wurtzite AlN (112̄0), film thickness 9.4 Å
functional: vdW-DF-cx
calculated E_g: 3.01 eV
measured: bulk AlN (wurtzite, P63mc): band gap = 6.2 eV (298 K)

anatase-type ZrO₂ (001) [I4₁/amd], film thickness 16.2 Å
functional: HSE06@PBE
calculated E_g: 5.04 eV
measured: bulk ZrO2 (phase not stated): band gap = 5.8 eV (indirect)